Computed values

* interstitial H in amorphous In-W-O with an In/W atomic ratio of 14/1, E_F at the CBM, referenced to ½H2: r2SCAN meta-GGA (remark: a learned potential made the glass; not checked against measurements; single trapped electrons weren't searched, and may be lower in hybrids) standard deviation of the formation energy over sites, charge state +1 0.22 eV, standard deviation of E_form across sites for q = -1 (only the hydride included at q = -1) 0.27 eV
* interstitial hydrogen in amorphous SnO2, E_F at the CBM, referenced to ½H2: DD-PBE0 (remark: a learned potential made the glass; not checked against measurements; some of its traps are shallow in r2SCAN, and may ionise in a larger cell) standard deviation of the formation energy over sites, charge state -1 0.44 eV